Simulation summary

- Cd1 Mg2 Te6 Zn3 (space group P3m1), +1.6% biaxial strain in the (0001) plane: DFT-r2SCAN frequency of the lowest Γ-point optical mode (negative values denote imaginary frequencies) 22.38 cm⁻¹, ⟨ε∞⟩ 6.755, orientationally averaged refractive index in the long-wavelength limit 2.599
- CsAgO2 (space group Pmmm): r2SCAN0 calculated VBM–CBM gap 3.1 eV
- Ge5 Si1 (space group P3m1), +0.8% uniaxial strain along [0001]: DFT-r2SCAN lattice constant a 3.977 Å, unit-cell parameter c 9.822 Å, density ρ 4.829 g/cm³, mean distance to the closest neighbouring atom 2.431 Å, d_min(Ge–first shell) 2.411 Å, largest Ge–ligand distance in the first coordination shell 2.473 Å
- ordered Ba₀.₅Sr₁.₅Zn (space group P4mm): DFT-PBEsol (remark: without LO-TO splitting) top zone-centre optical mode 115 cm⁻¹
- Al2Tl2SSe3 (space group P3m1), -1% biaxial strain in the (0001) plane: HISS atomic volume 22 Å^3/atom
- Ag4 O3 (space group I4₁/amd), on the lattice of Cu4O3: r2SCAN+D3(BJ)-ATM calculated VBM–CBM gap 0.0 eV
- C1 Ge3 Si3 Sn1 (space group R3m): HSE12s+SOC calculated VBM–CBM gap 0.0 eV
- In1 S1 Ti2 (space group R3m): DFT-PBEsol Debye temperature from elastic constants 423.2 K
- RuRh2Pd (space group P4/mmm): mBEEF calculated VBM–CBM gap 0.0 eV
- Ca2Zn2In (space group Immm): DFT-PBEsol frequency of the lowest Γ-point optical mode (negative values denote imaginary frequencies) 74.15 cm⁻¹
- zinc-blende indium(III) phosphide (space group F4̄3m), +5.4% shear strain between [001] and [110]: MACE-MPA-0 (machine-learned potential) frequency of the lowest Γ-point optical mode (negative values denote imaginary frequencies) 275.6 cm⁻¹
- In2 N5 Sc2 Y1 (space group Cm), +1.5% biaxial strain in the (001) plane: MACE-MPA-0 (machine-learned potential) atomic volume 13 Å^3/atom